Computed values

PET-OMat-S (machine-learned potential) run on Cu6 Ni1 (space group R-3) finished: bulk elastic modulus = 153 GPa
PET-OMat-S (machine-learned potential) run on Ge1 La1 N1 V1 (space group P4/nmm) finished: bulk elastic modulus = 125 GPa
PET-OMat-S (machine-learned potential) run on Ba3V2O7 (space group I4/mmm) finished: bulk elastic modulus = 99 GPa
HSE06 run on O6 Pd2 Ti1 (space group P-31m) finished: bulk elastic modulus = 241 GPa
PET-OMat-S (machine-learned potential) run on Co1 Fe1 V8 Zn2 (space group I4/mmm) finished: bulk elastic modulus = 167 GPa
PET-OMAD-S (machine-learned potential) run on Lu4AsTe3 (space group Cmmm) finished: bulk elastic modulus = 57 GPa
PET-OMAD-S (machine-learned potential) run on Ba4Mg3Cd (space group P4/mmm) finished: bulk elastic modulus = 18 GPa
r2SCAN run on Bi1 Cs1 In1 K1 (space group R3m) finished: bulk elastic modulus = 10 GPa
MACE-MPA-0 (machine-learned potential) run on Ca3 Mg1 O16 W4 (space group C2) finished: bulk elastic modulus = 94 GPa
PET-OMAD-S (machine-learned potential) run on Hg1 Pb3 Se4 (space group P4/mmm) finished: bulk elastic modulus = 51 GPa
PBEsol run on S1 Sb1 Sc2 (space group R-3m) finished: bulk elastic modulus = 88 GPa
MACE-MPA-0 (machine-learned potential) run on Y3Fe3Sn (space group Cmcm) finished: bulk elastic modulus = 71 GPa